Calculations on ordered Zn0.5Hg0.5S0.5Te0.5 (P3m1) with PBEsol+U (remark: doubtful: it includes the strain energy of another functional's geometry) yield a ΔH_mix relative to Zn2STe (P3m1) and Hg2STe (P3m1) of -7.246 meV/atom.